formula & space group & case & theory & static-limit frequency of the softest q = 0 optical phonon at room temperature from SCPH with a machine-learned force field [cm^-1] \\
\hline
Ba2Pt2BCl2 & I4/mmm & temperature: 300 & PET-OMat, anharmonic (SCPH), static frequency at 300 K, on a structure that the potential relaxed and DFT didn't & 30 \\